Task: estimate the ωB97X-D3(BJ) result for gaseous [(GaF3)2]⁺ (doublet, cation of: gallium trifluoride dimer).
Answer: Ga–Ga distance 2.781 Å and d_min(Ga–F) 1.690 Å